Simulation summary

| compound | space group | method | result |
|---|---|---|---|
| Y5Ir3 | P4/ncc | r²SCAN | Bader partial charge averaged over Y sites 1.55 e; Bader partial charge averaged over Ir sites -2.58 e |
| C20H20Br2CuN4O4 | P-1, no. 2 | r²SCAN+rVV10 | Bader partial charge averaged over N sites -1.35 e; Bader partial charge averaged over H sites 0.11 e; Bader partial charge averaged over Cu sites 1.02 e; Bader partial charge averaged over C sites 0.42 e; Bader partial charge averaged over O sites -1.25 e; Bader partial charge averaged over Br sites -0.59 e |